Calculations on the reaction O-H* + SiMe2Cl2 → O-SiMe2Cl* + HCl (first ligand exchange) on α-cristobalite SiO2(101) with 4.9 single silanols per nm² (1.63 nm² cell) with r2SCAN+rVV10 yield a saddle-point distance R(H···Cl) of the bond formed in the reaction of 2.42 Å, a saddle-point distance R(Si···O) of the bond formed in the reaction of 2.05 Å, a saddle-point distance R(O···H) of the bond broken in the reaction of 0.98 Å and a saddle-point distance R(Si···Cl) of the bond broken in the reaction of 2.25 Å.